According to DFT-r2SCAN, rhombohedral TiAl3Mg2S8 in #166 has an average electron effective mass of 1.60 mₑ.
At the r2SCAN+rVV10 level, rhombohedral IrTlCl6 in #166 shows an average electron effective mass of 2.40 mₑ.
At the DFT-r2SCAN level, MnGa2Se4 in I-4 shows an average electron effective mass of 0.42 mₑ.
At the r2SCAN+rVV10 level, tetragonal ZrRb2Br2Cl4 in #139 shows an average electron effective mass of 1.90 mₑ.
According to r2SCAN+rVV10, rhombohedral K8HBr3Cl4 in #166 has an average electron effective mass of 0.68 mₑ.
According to r2SCAN+rVV10, monoclinic PaNd2Cs2S6 in #12 has an average electron effective mass of 1.10 mₑ.
At the r2SCAN+U level, monoclinic MoTaCa2O6 in #11 shows an average electron effective mass of 2.60 mₑ.
At the r2SCAN+rVV10 level, monoclinic Cu2Ca3Br8 in #12 shows an average electron effective mass of 0.56 mₑ.